Calculated properties

Task: estimate the r2SCAN+rVV10 result for PtAgBi6 (space group R-3).
Answer: total DOS at the Fermi energy calculated with SOC 0.57 per eV per atom

Task: estimate the r2SCAN result for CoPt2Al4 (space group R-3m).
Answer: total DOS at the Fermi energy calculated with SOC 0.19 per eV per atom and cohesive energy with SOC 5.10 eV/atom

Q: What does r2SCAN give for Ta₃Nb₄Ni₆ (space group R-3m)?
A: The total DOS at the Fermi energy calculated with SOC is 1.03 per eV per atom and the cohesive energy with SOC is 6.04 eV/atom.

Task: estimate the r2SCAN+rVV10 result for SnBi₃ (space group Pmm2).
Answer: total DOS at the Fermi energy calculated with SOC 0.55 per eV per atom

Task: estimate the r2SCAN result for IrAuIn₄ (space group P4/mmm).
Answer: total DOS at the Fermi energy calculated with SOC 0.47 per eV per atom

Task: estimate the r2SCAN result for NiAuAs₂ (space group P-3m1).
Answer: total DOS at the Fermi energy calculated with SOC 0.39 per eV per atom

Q: What does r2SCAN give for KCoOsP₂ (space group I-4m2)?
A: The total DOS at the Fermi energy calculated with SOC is 0.34 per eV per atom and the cohesive energy with SOC is 4.57 eV/atom.

Q: What does r2SCAN+rVV10 give for Sb₃Se₄ (space group C2/m)?
A: The total DOS at the Fermi energy calculated with SOC is 0.29 per eV per atom.